## K3LiSe2O8 (P-3m1)
DFT-r2SCAN results
splitting of the top two valence bands: 0.00 eV

## Ag3PO4 (C2/c)
DFT-r2SCAN results
splitting of the top two valence bands: 0.34 eV

## Li4NH (I4_1/a)
DFT-r2SCAN results
splitting of the top two valence bands: 0.00 eV

## BaBeAsO4F (Cc)
DFT-r2SCAN results
splitting of the top two valence bands: 0.02 eV

## Tl2NaBr3 (Immm)
r2SCAN+rVV10 results
splitting of the top two valence bands: 0.51 eV

## LiK7Si8 (Pa-3)
DFT-r2SCAN results
splitting of the top two valence bands: 0.00 eV

## BeLiPO4 (R3)
DFT-r2SCAN results
splitting of the top two valence bands: 0.01 eV

## PtRb2ClF3 (Amm2)
DFT-r2SCAN results
splitting of the top two valence bands: 0.21 eV

## Fr2Te (Fm-3m)
r2SCAN+rVV10 results
splitting of the top two valence bands: 0.00 eV

## AcSr2SbO6 (P2_1/c)
DFT-r2SCAN results
splitting of the top two valence bands: 0.00 eV

## SrGeN2 (C2/c)
DFT-r2SCAN results
splitting of the top two valence bands: 0.00 eV

## Pb2CaTeO6 (P2_1/c)
DFT-r2SCAN results
splitting of the top two valence bands: 0.00 eV

## Sc3NTe3 (P2_1/c)
DFT-r2SCAN results
splitting of the top two valence bands: 0.17 eV

## HfCaNa2Se4 (P2/m)
DFT-r2SCAN results
splitting of the top two valence bands: 0.17 eV

## InErSrBr6 (P-31c)
r2SCAN+rVV10 results
splitting of the top two valence bands: 0.45 eV

## TaOF3 (P42/mnm)
r2SCAN+rVV10 results
splitting of the top two valence bands: 0.00 eV

## AuRbH2F8 (C2/m)
r2SCAN+rVV10 results
splitting of the top two valence bands: 0.14 eV

## Ga10Pb3GeO20 (C2/m)
DFT-r2SCAN results
splitting of the top two valence bands: 0.02 eV

## Sc2Br2Cl (C2/m)
r2SCAN+rVV10 results
splitting of the top two valence bands: 0.20 eV

## Ca6P2NCl3 (C2/m)
DFT-r2SCAN results
splitting of the top two valence bands: 0.03 eV

## Ac3YP2N6 (P-3m1)
DFT-r2SCAN results
splitting of the top two valence bands: 0.39 eV

## ZnCdTeSe (P3m1)
r2SCAN+rVV10 results
splitting of the top two valence bands: 0.00 eV

## TiP2S6 (P4_2/m)
DFT-r2SCAN results
splitting of the top two valence bands: 0.00 eV

## GaMgIO6 (P-31c)
DFT-r2SCAN results
splitting of the top two valence bands: 0.00 eV

## Ca3AsP (P2_1/c)
r2SCAN+rVV10 results
splitting of the top two valence bands: 0.08 eV

## KLiTlBr3 (P21/m)
r2SCAN+rVV10 results
splitting of the top two valence bands: 0.10 eV

## BaBePO4F (Cc)
DFT-r2SCAN results
splitting of the top two valence bands: 0.00 eV

## BaNbF7 (P21/m)
DFT-r2SCAN results
splitting of the top two valence bands: 0.00 eV

## C12H17OP (P2_1)
r2SCAN+rVV10 results
splitting of the top two valence bands: 0.00 eV

## CoK2H5 (P4/mmm)
DFT-r2SCAN results
splitting of the top two valence bands: 0.00 eV

## CeH2CP2O6 (C2/m)
r2SCAN+U results
splitting of the top two valence bands: 0.00 eV

## sodalite-type Ga3Na4Ge3O12Cl
DFT-r2SCAN results
splitting of the top two valence bands: 0.00 eV